r²SCAN gives a Zn atom (bonded to 4 O at 1.98 to 2.10 Å) in InGaZnO4 quenched into the amorphous state at 3 K ps⁻¹ (pristine structure from quench run 4) (remark: such values missed their lab check; a learned potential made the glass) a ⁶⁷Zn quadrupole coupling constant (C_Q) of -22.9 MHz and a η_Q of 0.44.